Calculated properties

Formula; System; Functional; Result
polar orthorhombic (Pca21) Hf0.5Zr0.5O2 with La on 6.25% of the cation sites and compensating vacancies on 1.56% of the O sites; (001) film at +3% biaxial strain, one quasi-random Hf15Zr15La2O63 cell, lowest unconstrained path found for polarization reversal in 32 formula units; r²SCAN+rVV10; "volume per cation site (at the transition state) 35.61 Å³; calculated band gap (at the transition state) 3.91 eV"
h-BN-like Ga0.75Sc0.25N with 50% Al substitution on the cation sublattice, layers constrained to be planar; zero stress, one Al24Sc12Ga12N48 special quasirandom structure (SQS); r²SCAN+rVV10; "volume per cation site 21.79 Å³; c/a ratio 1.277"